First-principles data

Q: What does Boltzmann equation in PET-MAD, on a structure that the potential relaxed and DFT didn't give for BaGa<sub>2</sub>P<sub>4</sub>Zn<sub>2</sub> [P4/m, no. 83] (temperature: 300)?
A: The coherence fraction κ<sub>C</sub>/κ<sub>L</sub> at 300 K (MLIP, BTE) is 24.28 %, the four-phonon scattering fraction for heat-carrying phonons at 300 K (BTE, MLIP) is 12.8 %, the phonon mean free path at which the normalized cumulative κ<sub>L</sub> reaches 0.5 (BTE with an MLFF, T = 300 K) is 3.1 nm, the lattice thermal conductivity κ<sub>a</sub> at 300 K (Boltzmann transport, ML potential) is 0.58 W/(m·K), the bb component of the lattice thermal conductivity tensor at 300 K (BTE with MLIP force constants) is 0.58 W/(m·K) and the κ<sub>L</sub> along c at 300 K (MLIP-BTE) is 1.77 W/(m·K).

Q: What does r2SCAN meta-GGA give for a (11-20) slab of ordered LuInTe<sub>1.6</sub>Se<sub>0.4</sub> [R3m, no. 160]?
A: The E<sub>surf</sub> is 0.50 J m-2.

Q: What does r2SCAN meta-GGA give for LiO<sub>3</sub>V [Pbcn, no. 60] (remark: without LO-TO splitting)?
A: The highest phonon wavenumber at q = 0 (without LO–TO splitting) is 1047 cm-1.

Task: estimate the r2SCAN meta-GGA result for Ca3Y2C10 [Immm].
Answer: incompressibility 83 GPa

Task: estimate the r2SCAN meta-GGA result for ordered Hf<sub>0.5</sub>Ti<sub>0.5</sub>O<sub>2</sub> [I-4m2, no. 119].
Answer: crystal density 6.33 g/cm³, energy relative to the most stable decomposition products 46 meV per atom and E<sub>coh</sub> 7.25 eV/atom
Experiment gives Hf0.5Ti0.5O2 (Pbcn) a density of 7.21 g/cm³.

Q: What does r²SCAN+U give for TlV2O5 [P21/c]?
A: The volume is 16.1 Å3/atom.

Task: estimate the r²SCAN+rVV10 result for FeInRuTa [F-43m, no. 216].
Answer: crystal density 12.25 g/cm³, energy relative to the most stable decomposition products 126 meV per atom, E<sub>coh</sub> 5.78 eV/atom and D(E<sub>F</sub>) 0.68 per eV per atom

Q: What does r2SCAN meta-GGA give for Bi<sub>6</sub>O<sub>12</sub>Ru [P-1, no. 2]?
A: The formation energy per atom is -1.21 eV/atom.